First-principles data

crystal & space group & system & functional & remark & result \\
\hline
Ba3ZrMo2O9 & C2 & - & r2SCAN+U & - & atomic volume 14.0 Å3/atom \\
Ga$_{3}$AlO$_{6}$ & #15 & - & DFT-r2SCAN & - & formation energy from the elements -2.38 eV/atom \\
Mn$_{2}$FeGeO$_{6}$ & #33 & - & r2SCAN+U & - & atomic volume 10.8 Å3/atom \\
Al(IO$_{3}$)F$_{2}$ & #173 & - & diffusion Monte Carlo on cohesion (with LDA's fixed nodes) & - & diffusion Monte Carlo cohesive energy 4.03 eV/atom \\
Na$_{4}$AlNH$_{4}$ & #36 & - & r2SCAN+rVV10 & - & atomic volume 12.8 Å3/atom \\
Na$_{2}$Cu$_{2}$F$_{7}$ & #74 & - & r2SCAN+U & - & maximum local moment m$_{max}$ 1.18 μ_B; μ$_{0M}$ 0.00 T; lowest energy among non-FM spin configurations, referenced to FM -51 meV per magnetic atom \\
H$_{6}$B$_{8}$O$_{15}$ & #7 & (010) facet & r2SCAN+rVV10 & - & γ$_{surf}$ 0.49 J m-2 \\
SnVO3F & Pca21 & - & r2SCAN+rVV10 & - & atomic volume 11.3 Å3/atom \\
Zn$_{4}$Te$_{3}$Se & #121 & - & DFT-r2SCAN & - & atomic volume 27.0 Å3/atom \\
CuPtMo2S6 & C2221 & - & r2SCAN+rVV10 & the magnetic order is undecided & magnetization M 0.05 μB/atom \\
K$_{3}$MoCr$_{2}$H$_{12}$ & #12 & - & DFT-HSE06 & - & calculated band gap 2.62 eV \\
BaSnGe & P-3m1 & (10-12) surface & DFT-r2SCAN & - & electron work function 3.24 eV \\